Computed values

Crystal; Symmetry; Theory; Volume [Å³ per atom]
ZrSSe; R3m; DFT (LDA); 22